Calculated properties

formula & space group & system & functional & remark & result \\
\hline
ferroelectric orthorhombic hafnium dioxide & - & Ta$_\text{Hf}$-Y$_\text{Hf}$ complex, charge -1, spin 1/2, about C1 symmetry & r²SCAN on HSE06 geometries & the electron may be partly the host's own & integrated spin density summed over all Hf sites 0.08 electrons; integrated spin density summed over all O sites 0.24 electrons; integrated spin density summed over all Ta sites 0.68 electrons; integrated spin density summed over all Y sites 0.00 electrons \\
ordered Hf$_{0.5}$Zr$_{0.5}$O$_2$ & Pc & N$_\text{O}$-Y$_\text{Zr}$ complex, polar orthorhombic phase, Hf and Zr in alternate (001) planes, charge +3, spin 1/2, on the O site with 1 Hf and 2 Zr at a mean 2.11 Å, about C1 symmetry & PBEsol on HSE06 geometries & - & integrated spin density summed over all Hf sites 0.02 electrons; integrated spin density summed over all N sites 0.48 electrons; integrated spin density summed over all O sites 0.46 electrons; integrated spin density summed over all Y sites 0.02 electrons; integrated spin density summed over all Zr sites 0.01 electrons \\
zircon-type hafnium orthosilicate & - & La$_\text{Hf}$-Si$_\text{Hf}$ complex, charge -2, spin 1/2, about C1 symmetry & DD-PBE0 on HSE06 geometries & - & integrated spin density summed over all Hf sites 0.01 electrons; integrated spin density summed over all La sites 0.00 electrons; integrated spin density summed over all O sites 0.35 electrons; integrated spin density summed over all Si sites 0.64 electrons \\